Formula	Case	Method	Remark	Result
gaseous SnH3⁺	singlet, cation of: tin trihydride	ωB97X-D3(BJ)	-	net atomic charge of tin in the Hirshfeld scheme 0.96 e; Hirshfeld (stockholder) charge of each H atom 0.01 e
gaseous SnMe3(OAc)	name: (acetato)trimethyltin	ωB97X-D3(BJ)	-	net atomic charge of tin in the Hirshfeld scheme 0.59 e; Hirshfeld charge q of the least positively charged methyl ligand -0.11 e; max. Hirshfeld charge on one Me ligand -0.09 e; Hirshfeld charge on the acetato ligand -0.30 e
gaseous SnH2I⁺	singlet, cation of: dihydridoiodotin	ωB97X-D3(BJ)	-	net atomic charge of tin in the Hirshfeld scheme 0.79 e; Hirshfeld (stockholder) charge of each H atom 0.01 e; net atomic charge of iodine in the Hirshfeld scheme 0.18 e
gaseous SnOF⁺	singlet, cation of: fluorooxotin	ωB97X-D3(BJ)	a ground state's spin is unsure	net atomic charge of tin in the Hirshfeld scheme 1.36 e; net atomic charge of oxygen in the Hirshfeld scheme -0.23 e; net atomic charge of fluorine in the Hirshfeld scheme -0.13 e
gaseous SnCl3(dmae)⁺	doublet, rearranged, cation of: trichloro(2-dimethylaminoethoxo)tin	ωB97X-D3(BJ)	-	net atomic charge of tin in the Hirshfeld scheme 0.64 e; minimum Hirshfeld charge on a single Cl atom -0.14 e; maximum Cl partial atomic charge (Hirshfeld) -0.09 e; Hirshfeld spin population on the Sn atom 0.00; Hirshfeld spin density on each chlorine atom 0.00
gaseous SnMe3Cl⁻	doublet, anion of: chlorotrimethyltin	ωB97X-D3(BJ)	-	net atomic charge of tin in the Hirshfeld scheme 0.27 e; Hirshfeld charge q of the least positively charged methyl ligand -0.27 e; max. Hirshfeld charge on one Me ligand -0.23 e; net atomic charge of chlorine in the Hirshfeld scheme -0.52 e; Hirshfeld spin population on the Sn atom 0.57; lowest integrated Hirshfeld spin density on a single CH3 ligand 0.04
gaseous Sn(NMe2)2⁺	doublet, cation of: bis(dimethylamido)tin	ωB97X-D3(BJ)	-	net atomic charge of tin in the Hirshfeld scheme 0.57 e; lowest charge on any dimethylamino ligand from Hirshfeld population analysis 0.02 e; maximum Hirshfeld charge among the dimethylamido ligands 0.41 e; Hirshfeld spin population on the Sn atom 0.01; minimum Hirshfeld spin population on a single dimethylamido ligand 0.03; max. Hirshfeld spin on one NMe2 ligand 0.95
gaseous Sn(OEt)⁺	singlet, cation of: ethoxotin	ωB97X-D3(BJ)	-	net atomic charge of tin in the Hirshfeld scheme 1.01 e; Hirshfeld charge of the OEt ligand -0.02 e
gaseous SnClBr⁺	doublet, cation of: bromochlorotin	ωB97X-D3(BJ)	-	net atomic charge of tin in the Hirshfeld scheme 0.86 e; net atomic charge of chlorine in the Hirshfeld scheme 0.02 e; net atomic charge of bromine in the Hirshfeld scheme 0.12 e; Hirshfeld spin population on the Sn atom 0.49; Hirshfeld spin population on the Cl atom 0.21; Hirshfeld spin population on the Br atom 0.30
gaseous SnMe3Br	name: bromotrimethyltin	ωB97X-D3(BJ)	-	net atomic charge of tin in the Hirshfeld scheme 0.51 e; stockholder (Hirshfeld) charge on each methyl ligand -0.09 e; net atomic charge of bromine in the Hirshfeld scheme -0.24 e
gaseous SnOF⁻	singlet, anion of: fluorooxotin	ωB97X-D3(BJ)	-	net atomic charge of tin in the Hirshfeld scheme 0.09 e; net atomic charge of oxygen in the Hirshfeld scheme -0.66 e; net atomic charge of fluorine in the Hirshfeld scheme -0.43 e
gaseous SnF2(NH2)2	name: diamidodifluorotin	ωB97X-D3(BJ)	-	net atomic charge of tin in the Hirshfeld scheme 0.80 e; Hirshfeld (stockholder) charge of each F atom -0.30 e; stockholder (Hirshfeld) charge on each amido group -0.10 e
gaseous SnCl4(OMe2)⁺	doublet, in loosely held pieces, cation of: tetrachloro(dimethyl ether)tin	ωB97X-D3(BJ)	-	net atomic charge of tin in the Hirshfeld scheme 0.58 e; minimum Hirshfeld charge on a single Cl atom -0.14 e; maximum Cl partial atomic charge (Hirshfeld) -0.06 e; Hirshfeld spin population on the Sn atom 0.00; lowest spin population on an individual chlorine atom from Hirshfeld analysis 0.00; highest Hirshfeld atomic spin density on any Cl atom 0.01
gaseous SnH2(NH2)2⁺	doublet, cation of: diamidodihydridotin	ωB97X-D3(BJ)	-	net atomic charge of tin in the Hirshfeld scheme 0.76 e; stockholder (Hirshfeld) charge on each H atom attached solely to the central Sn -0.01 e; stockholder (Hirshfeld) charge on each amido group 0.13 e; Hirshfeld spin population on the Sn atom 0.00; Hirshfeld spin population on each terminal H atom bonded to the central Sn 0; Hirshfeld spin on each NH2 group 0.49
gaseous SnCl3(OAc)⁻	doublet, anion of: (acetato)trichlorotin	ωB97X-D3(BJ)	-	net atomic charge of tin in the Hirshfeld scheme 0.41 e; minimum Hirshfeld charge on a single Cl atom -0.35 e; maximum Cl partial atomic charge (Hirshfeld) -0.32 e; Hirshfeld charge on the acetato ligand -0.38 e; Hirshfeld spin population on the Sn atom 0.46; lowest spin population on an individual chlorine atom from Hirshfeld analysis 0.09
gaseous SnMe3(OAc)⁻	doublet, rearranged, anion of: (acetato)trimethyltin	ωB97X-D3(BJ)	the ion is at best metastable	net atomic charge of tin in the Hirshfeld scheme 0.34 e; Hirshfeld spin population on the Sn atom 0.59